DFT results

| formula | system | functional | remark | initial-state O 1s binding-energy shift (relative to its element's mean in the defect-free film) [eV] | initial-state O 1s binding-energy shift (relative to the same atom without the defect) [eV] |
|---|---|---|---|---|---|
| low-density amorphous InGaZnO₄ (5.53 g/cm³) | O atom (bonded to 1 In, 1 Ga and 1 Zn; 2.73 Å from the defect) at an O vacancy (charge 0; the missing O was bonded to 1 Ga and 2 Zn; nearest metals Zn at 1.7 Å, Ga at 1.9 Å, Zn at 2.5 Å, Zn at 3.3 Å and Ga at 3.8 Å) | DFT (r2SCAN) | not checked against measurements; a learned potential made the glass; it may ionize in a larger cell; with the core hole its sign may differ | -0.31 | -0.06 |